First-principles data

With PBEsol ΔSCF on r2SCAN+rVV10 geometries, we obtain for a surface Ti atom (bonded to 6 O; 1.5 Å below the adsorbate-free surface's top heavy atom) beside intact adsorbed EtCOOH on hydroxyl-covered anatase TiO2(001) with a terminal OH density of 4.7 × 10¹⁴ cm⁻² (coverage = 0.78/nm2) (remark: the real surface's full reconstruction is left out; its calibration, in a metal, may not carry over; less sure for a transition metal in a compound) a core-level Ti 2p3/2 binding energy (from the vacuum level of the adsorbate-free surface, calibrated to one measured line) of 462.65 eV.